Calculated properties

Q: What does DFT (r2SCAN) give for NiB₈ (nickel boride) (space group P1̄, No. 2)?
A: The formation energy from the elements is 0.03 eV atom⁻¹.

Task: estimate the hybrid DFT (HSE06) result for BiNbReO₆ (bismuth niobium rhenium oxide) (space group Pna2₁, No. 33).
Answer: formation energy from the elements -1.86 eV atom⁻¹